Crystal  Method  Remark  log10 of the reverse rate coefficient in s⁻¹ per surface site at 300 °C, for unit coverages of the reacting species
the reaction Ta(CH3)Cl4* + H* → TaCl4* + CH4* on Al-terminated Al3Ta(110)  harmonic transition-state theory on RPBE//rev-vdW-DF2  the program warned about an electronic state  -7.7